DFT results

Formula & Space group & System & Theory & Remark & Result \\
\hline
hexagonal ZrPtAl & P-62c, No. 190 & - & HSE06 & doubtful: the average over energy may be far from the value at the Fermi level itself, and can even change the other way & electronic density of states near the Fermi level (within about 0.4 eV) 0.317 states/eV per atom \\
tetragonal IrRh2Pt12 & I4/m, No. 87 & - & PET-OMat-S (machine-learned potential) & - & polycrystalline shear modulus in the Voigt-Reuss-Hill approximation 62.07 GPa; Hill-averaged Young's modulus 171.4 GPa; second-order elastic constant C11 310.4 GPa; second-order elastic constant C12 196.4 GPa; second-order elastic constant C13 211.3 GPa; second-order elastic constant C33 295.9 GPa \\
V3Cr & P4/mmm & - & PBEsol+DMFT & - & largest persistent d-electron local moment in the paramagnet 0.282 Bohr magnetons; largest instantaneous d-shell magnetic moment 1.963 Bohr magnetons; quasiparticle mass renormalisation 1.285 \\
trigonal Cs2PbF6(11-20) slab & P-3m1, No. 164 & 12.8 Å thick layer & HISS+SOC & doubtful: it includes the strain energy of another functional's geometry & γ_surf 0.22 J m-2 \\
monoclinic Co2Ag2Cu3 & Cm, No. 8 & Pd on the Ag site (next to 4 Ag, 5 Co and 3 Cu), 1/10 substitution & r2SCAN & - & electronic density of states near the Fermi level (within about 0.4 eV) 0.540 states/eV per atom; spin polarization P close to the Fermi level -51.01 %; total spin moment ms of the cell 18.64 Bohr magnetons; maximum site-projected spin moment 1.997 Bohr magnetons \\
hexagonal KSrSb(10-10) slab & P63/mmc, No. 194 & 20.0 Å thick layer & PBEsol & - & electron work function 3.67 eV \\
Ti5Al2C3 & R-3m & In substituting for Al, 25% In & r2SCAN & - & lattice parameter along the a axis 3.083 Å; lattice parameter c 48.82 Å; mean dopant–neighbour distance over the 12 closest atoms 3.051 Å; change in average atomic volume 1.712 % \\
trigonal Hf3S5Te & P3m1, No. 156 & Cl on the S site (site 3 of 5), 1/20 substitution & GAM & - & electronic density of states near the Fermi level (within about 0.4 eV) 0.287 states/eV per atom \\
triclinic ordered GeS0.4Se0.2Te0.4 & P1, No. 1 & neutral Ge-on-Se antisite defect, 50 atoms/cell & HSE06 & - & theoretical highest occupied to lowest unoccupied eigenvalue gap 0.000 eV \\
γ-TaNO & - & Pb on the Ta site (next to 4 N and 2 O), 1/16 substitution & r2SCAN & - & substitutional energy 8.65 eV \\
tetragonal TiNb2As(100) slab & I-4, No. 82 & 10.2 Å thick layer & optB88-vdW & - & electron work function 4.10 eV \\
hexagonal TiPdIn & P-62m, No. 189 & - & MACE-MPA-0 (machine-learned potential) & - & enthalpy of formation -0.42 eV/atom \\